Computed values

We ran DFT-r2SCAN on InP4N6 (C2/m) and found that its calculated bandgap is 2.69 eV. We ran DFT-HSE06 on monoclinic Mo<sub>2</sub>NbHg<sub>2</sub>KTe<sub>2</sub>Se<sub>4</sub> (#8) and found that its calculated bandgap is 0.72 eV. We ran DFT-r2SCAN on La2(SeO3)3 (Cc) and found that its calculated bandgap is 4.28 eV. We ran DFT-HSE06 on cubic FeYb<sub>2</sub>H<sub>6</sub> (#225) and found that its calculated bandgap is 1.91 eV.